zinc blende aluminium arsenide, Ta_Al center, charge +2, no free-carrier scattering, 1e20 defects/cm³ / HSE06 (partly with r2SCAN force constants) + T-matrix and Boltzmann transport (remark: the same calculation in r2SCAN missed its lab check on dopants that give free carriers; the defect's scattering is probably a little low; from a small supercell, whose images affect the defect strongly) / mean phonon-defect scattering rate from the force-constant change alone (0.5 THz): 0.034 ns⁻¹ / mean phonon-defect scattering rate from the force-constant change alone (1 THz): 0.61 ns⁻¹ / mean phonon-defect scattering rate from the force-constant change alone (1.5 THz): 3.8 ns⁻¹ / mean phonon-defect scattering rate from the force-constant change alone (2 THz): 16 ns⁻¹ / mean phonon-defect scattering rate from the force-constant change alone (3 THz): 56 ns⁻¹ / mean phonon-defect scattering rate from the force-constant change alone (4 THz): 64 ns⁻¹
B1 magnesium monoxide, Pd_Mg center, neutral, 2 unpaired electrons, 1e20 defects/cm³ / r2SCAN + T-matrix and Boltzmann transport (remark: this method missed its lab check; leaves out scattering by the defect's spin or reorientation) / mean phonon-defect scattering rate from the force-constant change alone (2 THz): 0.15 ns⁻¹ / mean phonon-defect scattering rate from the force-constant change alone (3 THz): 0.71 ns⁻¹ / mean phonon-defect scattering rate from the force-constant change alone (4 THz): 2.2 ns⁻¹ / mean phonon-defect scattering rate from the force-constant change alone (6 THz): 9.9 ns⁻¹ / mean phonon-defect scattering rate from the force-constant change alone (8 THz): 32 ns⁻¹ / mean phonon-defect scattering rate from the force-constant change alone (12 THz): 110 ns⁻¹